Computed values

c-BN, nitrogen–boron divacancy (V_N–V_B), charge -1, spin 1/2, about Cs symmetry, nucleus: B with 4 N at 1.52 to 1.59 Å, 1.52 Å from the atom with the most spin, mean of 2 alike by r2SCAN on HSE06 geometries (remark: in a test radical the isotropic part was over 25% off the all-electron value) => a_iso(¹¹B) -19.0 MHz, ¹¹B anisotropic hyperfine constant b (A∥ = a + 2b) 2.64 MHz